[r²SCAN+rVV10] anti-Th3P4-type Yb4As3(1 1 0) surface, As termination above YbAs and, on the other side, YbAs termination above 2 Yb: mean surface energy = 1.38 J/m², mean tensile surface stress averaged over directions = 0.1 N/m
[DFT (r2SCAN)] tetragonal CaBiCr2O8(1 1 0) surface in I-4m2, 2 O termination above CaCr and, on the other side, 2 O termination above BiCr: mean surface energy = 0.41 J/m², mean tensile surface stress averaged over directions = 0.5 N/m